Task: estimate the PBEsol result for Co solute substituting for Rh at the 60° dislocation with Burgers vector 1/2⟨110⟩ in Rh [Fm$\bar{3}$m] (b = 1/2⟨110⟩, line direction ⟨110⟩, slip plane (111), defect spacing of 8.0 Å along the line) (remark: the same calculation in r2SCAN missed its lab check in other metals).
Answer: segregation energy to the dislocation, sign chosen so that positive means attraction 0.34 eV

Task: estimate the r²SCAN result for Ti_Si at the Si core of the vacancy-type Frank partial dislocation in SiC [P6$_{3}$mc] (4H polytype, b = 1/4[0001], ξ along ⟨11-20⟩, faulted (0001) plane, lowest-energy core among those searched, 12.3 Å line length per defect) (remark: this method missed its lab check in Si; the clean core has a lower form, which was corrected for).
Answer: binding energy to the dislocation (positive = attractive) at a Fermi level 0.57 eV above the VBM 1.21 eV and binding energy to the dislocation (positive = attractive) at a Fermi level 1.74 eV above the VBM 1.12 eV